{"formula": "threefold-coordinated (sp²) amorphous BN", "case": "one Ne atom, at one cell's bottleneck, in a ring of 7 B and 7 N atoms, centred 2.01 Å from the nearest atom of the undisturbed glass, closest contact Ne to N 2.27 Å", "xc": "PBE0-D3(BJ) on r²SCAN+rVV10 geometries", "remark": "not checked against measurements; the glass is a bond-switching model", "barrier to permeation (highest point of the easiest path through the glass, relative to the free gas) [eV]": 2.04, "barrier to diffusion (highest point of the easiest path through the glass, relative to the lowest site) [eV]": 2.15}
{"formula": "amorphous Si40O40N18C10H14 cell representing SiOCN with 11 at.% H", "case": "one H2 molecule, at one cell's bottleneck, in a ring of 7 Si, 2 N and 5 O atoms, centred 1.76 Å from the nearest atom of the undisturbed glass, closest contact H to O 2.10 Å", "xc": "r²SCAN on r²SCAN+rVV10 geometries", "remark": "not checked against measurements; the glass is a bond-switching model", "barrier to permeation (highest point of the easiest path through the glass, relative to the free gas) [eV]": 1.05, "barrier to diffusion (highest point of the easiest path through the glass, relative to the lowest site) [eV]": 1.10}
{"formula": "borophosphosilicate glass (BPSG) with 3 B and 2 P atoms per 14 Si atoms (Si28B6P4O75 cell)", "case": "one triplet O2 molecule, at one cell's bottleneck, in a ring of 9 Si, 2 B and 11 O atoms, centred 2.05 Å from the nearest atom of the undisturbed glass, closest contact O to B 2.48 Å", "xc": "rev-vdW-DF2 on r²SCAN+rVV10 geometries", "remark": "not checked against measurements; the glass is a bond-switching model; the search can miss sites where the gas takes an electron or reacts", "barrier to permeation (highest point of the easiest path through the glass, relative to the free gas) [eV]": 0.94, "barrier to diffusion (highest point of the easiest path through the glass, relative to the lowest site) [eV]": 1.16}
{"formula": "OSG network (SiCOH) of composition Si27C18O45H54 with 1.5 silicon atoms per CH3 group", "case": "one CO2 molecule, at one cell's bottleneck, centred 2.02 Å from the nearest atom of the undisturbed glass, closest contact O to H 2.14 Å", "xc": "rev-vdW-DF2 on r²SCAN+rVV10 geometries", "remark": "not checked against measurements; the glass is a bond-switching model", "barrier to permeation (highest point of the easiest path through the glass, relative to the free gas) [eV]": 0.43, "barrier to diffusion (highest point of the easiest path through the glass, relative to the lowest site) [eV]": 0.66}
{"formula": "hydrogenated amorphous silicon carbonitride (SiCN:H) with 21% H (modelled as Si46N32C26H28)", "case": "one N2 molecule", "xc": "PBE0-D3(BJ) on r²SCAN+rVV10 geometries", "remark": "not checked against measurements; the glass is a bond-switching model; for the intact gas, which may also react with the glass; may be too low, as a cell with no path isn't counted; in some cells the gas only turns or shifts at the saddle, or the gas is partly an ion, which semilocal DFT favours, or the top is approximate, as no saddle converged", "barrier to permeation (highest point of the easiest path through the glass, relative to the free gas, median over 4 cells) [eV]": 1.89}
{"formula": "organosilicate glass (SiCOH) with 25% of its bridges as Si-CH2-Si (Si32C16O48H32 model)", "case": "one HCl molecule, at one cell's bottleneck, centred 2.03 Å from the nearest atom of the undisturbed glass, closest contact H to O 1.89 Å", "xc": "r²SCAN on r²SCAN+rVV10 geometries", "remark": "not checked against measurements; the glass is a bond-switching model; what the saddle joins is unconfirmed; the barrier is only a lower bound for its path", "barrier to permeation (highest point of the easiest path through the glass, relative to the free gas) [eV]": 0.49, "barrier to diffusion (highest point of the easiest path through the glass, relative to the lowest site) [eV]": 0.78}
{"formula": "H-free a-SiO_xC_y with 9 at.% C (cell composition Si42C10O64)", "case": "one N2 molecule", "xc": "r²SCAN on r²SCAN+rVV10 geometries", "remark": "not checked against measurements; the glass is a bond-switching model; for the intact gas, which may also react with the glass; in some cells the top is approximate, as no saddle converged", "barrier to permeation (highest point of the easiest path through the glass, relative to the free gas, median over 5 cells) [eV]": 0.86, "barrier to diffusion (highest point of the easiest path through the glass, relative to the lowest site, median over 5 cells) [eV]": 0.95}
{"formula": "amorphous SiO2", "case": "one H2 molecule", "xc": "r²SCAN on r²SCAN+rVV10 geometries", "remark": "not checked against measurements; a learned potential made the glass; in some cells one of the path's saddles is unconfirmed, so the barrier may be too low", "barrier to permeation (highest point of the easiest path through the glass, relative to the free gas, median over 5 cells) [eV]": 0.37, "barrier to diffusion (highest point of the easiest path through the glass, relative to the lowest site, median over 5 cells) [eV]": 0.41}
{"formula": "Si36F8O68 model of FSG (SiOF) containing 7 atom % F", "case": "one Cl2 molecule, at one cell's bottleneck, in a ring of 8 Si and 8 O atoms, centred 2.44 Å from the nearest atom of the undisturbed glass, closest contact Cl to O 2.84 Å", "xc": "r²SCAN+rVV10", "remark": "not checked against measurements; the glass is a bond-switching model", "barrier to permeation (highest point of the easiest path through the glass, relative to the free gas) [eV]": 0.82, "barrier to diffusion (highest point of the easiest path through the glass, relative to the lowest site) [eV]": 1.32, "zero-point correction to the barrier to permeation [eV]": 0.04}
{"formula": "non-crystalline SiC hydrogenated to 42 at.% H (cell formula Si40C44H60)", "case": "one HCl molecule", "xc": "r²SCAN+rVV10", "remark": "not checked against measurements; the glass is a bond-switching model; for the intact gas, which may also react with the glass; in some cells a lower path may be missing, or the gas reacts beyond the saddle", "barrier to permeation (highest point of the easiest path through the glass, relative to the free gas, median over 5 cells) [eV]": 2.15, "barrier to permeation with zero-point energy (highest point of the easiest path through the glass, relative to the free gas, median over 5 cells) [eV]": 2.22, "barrier to diffusion (highest point of the easiest path through the glass, relative to the lowest site, median over 5 cells) [eV]": 2.17, "barrier to diffusion with zero-point energy (highest point of the easiest path through the glass, relative to the lowest site, median over 5 cells) [eV]": 2.16}
{"formula": "amorphous SiO2 with one OH group to six Si (modelled as Si36O75H6)", "case": "one Ar atom, at one cell's bottleneck, in a ring of 7 Si and 7 O atoms, centred 2.17 Å from the nearest atom of the undisturbed glass, closest contact Ar to O 2.69 Å", "xc": "PBE0-D3(BJ) on r²SCAN+rVV10 geometries", "remark": "not checked against measurements; the glass is a bond-switching model", "barrier to permeation (highest point of the easiest path through the glass, relative to the free gas) [eV]": 1.01, "barrier to diffusion (highest point of the easiest path through the glass, relative to the lowest site) [eV]": 1.27}
{"formula": "a-HfSiO4", "case": "one N2 molecule, at one cell's bottleneck, in a ring of 3 Hf, 4 Si and 7 O atoms, centred 1.52 Å from the nearest atom of the undisturbed glass, closest contact N to Hf 2.27 Å", "xc": "r²SCAN+rVV10", "remark": "not checked against measurements; a learned potential made the glass", "barrier to permeation (highest point of the easiest path through the glass, relative to the free gas) [eV]": 1.78, "barrier to diffusion (highest point of the easiest path through the glass, relative to the lowest site) [eV]": 2.13, "zero-point correction to the barrier to permeation [eV]": 0.08}
{"formula": "amorphous Si44N62H26 (a model of SiN:H at 20 at.% H concentration)", "case": "one CH4 molecule, at one cell's bottleneck, in a ring of 9 Si and 9 N atoms, centred 1.23 Å from the nearest atom of the undisturbed glass, closest contact H to H 1.59 Å", "xc": "PBE0-D3(BJ) on r²SCAN+rVV10 geometries", "remark": "not checked against measurements; the glass is a bond-switching model", "barrier to permeation (highest point of the easiest path through the glass, relative to the free gas) [eV]": 2.96, "barrier to diffusion (highest point of the easiest path through the glass, relative to the lowest site) [eV]": 2.76}
{"formula": "amorphous ZrO2", "case": "one Kr atom, at one cell's bottleneck, in a ring of 5 Zr and 5 O atoms, centred 1.78 Å from the nearest atom of the undisturbed glass, closest contact Kr to O 2.50 Å", "xc": "r²SCAN on r²SCAN+rVV10 geometries", "remark": "not checked against measurements; a learned potential made the glass; bonds of the glass change; a lower path may be missing", "barrier to permeation (highest point of the easiest path through the glass, relative to the free gas) [eV]": 6.90, "barrier to diffusion (highest point of the easiest path through the glass, relative to the lowest site) [eV]": 4.56}
{"formula": "a-Si4O5N2", "case": "one Cl2 molecule, at one cell's bottleneck, in a ring of 8 Si, 3 N and 5 O atoms, centred 2.13 Å from the nearest atom of the undisturbed glass, closest contact Cl to O 2.57 Å", "xc": "rev-vdW-DF2 on r²SCAN+rVV10 geometries", "remark": "not checked against measurements; a learned potential made the glass; for the intact gas, which may also react with the glass", "barrier to permeation (highest point of the easiest path through the glass, relative to the free gas) [eV]": 4.15, "barrier to diffusion (highest point of the easiest path through the glass, relative to the lowest site) [eV]": 3.94}
{"formula": "a-HfO2", "case": "one Ar atom, at one cell's bottleneck, in a ring of 5 Hf and 5 O atoms, centred 1.43 Å from the nearest atom of the undisturbed glass, closest contact Ar to O 2.46 Å", "xc": "PBE0-D3(BJ) on r²SCAN+rVV10 geometries", "remark": "not checked against measurements; a learned potential made the glass; bonds of the glass change", "barrier to permeation (highest point of the easiest path through the glass, relative to the free gas) [eV]": 5.41, "barrier to diffusion (highest point of the easiest path through the glass, relative to the lowest site) [eV]": 4.57}